| Compound | Space group | System | Functional | Remark | Result |
|---|---|---|---|---|---|
| ordered ZnS₀.₈₇₅Se₀.₁₂₅ | No. 6 | uniaxial ε_[010] = +3%, ε_⊥ = 0 | HSE06@PBE | - | calculated direct gap E_g,dir 2.796 eV |
| MnHgSSe | No. 156 | - | PBEsol | doubtful | density of electronic states g(E) within roughly 0.2 eV on either side of the Fermi level 0.075 states/eV per atom; spin polarisation near the Fermi level 23.40 % |
| RuIr₃O₈ | No. 148 | - | rSCAN | - | calculated E_g 0.00 eV |
| CoPdPt₂Ge₂Si₂ | No. 107 | (001)-plane biaxial strain: +1.5% | revPBE | - | density of electronic states g(E) within roughly 0.2 eV on either side of the Fermi level 0.240 states/eV per atom; strain energy per atom 4.426 meV per atom; mean in-plane normal stress in the tension-positive convention 3.209 GPa |
| Sn₅SiGe₆ | No. 156 | - | PBEsol | - | mean atomic volume 27.3 Å^3/atom |
| GaAl4As5 | Imm2 | +0.5% uniaxial strain along [001] | PET-MAD-S 1.6+D3(BJ) (machine-learned potential) | - | mean atomic volume 22.6 Å^3/atom |
| MgCdZn2Te4 | Pm | - | MACE-MPA-0+D3(BJ) (machine-learned potential) | - | E_f -0.47 eV atom⁻¹ |
| Mg₄CBr₄ | No. 139 | at p = 6 GPa | PBE | - | calculated E_g 1.23 eV |